| crystal | symmetry | method | magnetic moment [μB/atom] |
|---|---|---|---|
| rhombohedral Bi2In2Se3 | R-3m, #166 | r²SCAN+rVV10 | 0.00 |
| tetragonal YTeCl | P4/nmm, #129 | r2SCAN meta-GGA | 0.00 |
| monoclinic Y4C4I3 | C2/m, #12 | r²SCAN+rVV10 | 0.00 |
| orthorhombic Cs2LiAsO4 | Cmc21, #36 | r²SCAN+rVV10 | 0.00 |
| SrPbI4 | Pmc21 | r²SCAN+rVV10 | 0.00 |
| tetragonal RbScPb | P4/nmm, #129 | r2SCAN meta-GGA | 0.00 |
| tetragonal zinc silicon arsenide (ZnSiAs2) | P-42c, #112 | HSE06 hybrid DFT | 0.00 |
| cubic Rh3Ge | Pm-3m, #221 | r2SCAN meta-GGA | 0.00 |
| rhombohedral Sr3Ca3P2N2 | R32, #155 | DFT (PBEsol) | 0.00 |
| rhombohedral InGeTe3 | R-3, #148 | r²SCAN+rVV10 | 0.00 |
| CaPdCd2 | Cmcm | r2SCAN meta-GGA | 0.00 |
| tetragonal ZrNbSb | I4/mmm, #139 | r2SCAN meta-GGA | 0.00 |
| trigonal CaBi2Br2 | P-3m1, #164 | r2SCAN meta-GGA | 0.00 |
| Mg2IrH4 | C2/m | r2SCAN meta-GGA | 0.00 |
| antiperovskite Y3AlC | - | r²SCAN+rVV10 | 0.00 |
| orthorhombic cesium iodate (CsIO3) | Pmn21, #31 | r²SCAN+rVV10 | 0.00 |
| hexagonal TiMoP2 | P-6m2, #187 | r2SCAN meta-GGA | 0.00 |
| monoclinic BST50 (BaSrTi2O6) | Cm, #8 | r²SCANh | 0.00 |
| Li2SiAs2 | I-42d | r²SCAN+rVV10 | 0.00 |
| tetragonal RbPb2Cl5 | I4/mcm, #140 | DFT (PBEsol) | 0.00 |
| tetragonal BaLaCrS4 | I4mm, #107 | r²SCAN+rVV10 | 0.00 |
| tetragonal bismuth oxytelluride (Bi2O2Te) | I4/mmm, #139 | rev-vdW-DF2 | 0.00 |
| CsRbS | F-43m | r2SCAN meta-GGA | 0.00 |
| triclinic NaSrB5O9 | P1, #1 | r²SCAN+rVV10 | 0.00 |